crystal, space group, theory, remark, result
PdAu4FeSb, P4/mmm, DFT-PBEsol, not the ground state, volume 18.1 Å³ per atom
Sr2Sb2O2Se3, C2/m, DFT-r2SCAN, -, energy of formation -1.70 eV per atom